Computed values

formula	space group	system	functional	density of states N(E) averaged over approximately E_F ± 0.2 eV [states/eV per atom]
hexagonal W3V2N5	P-6m2	uniaxial [0001] strain of +2.4%	vdW-DF-cx	0.362
rhombohedral Ga2CaSb2	R-3m	-	SCAN	0.061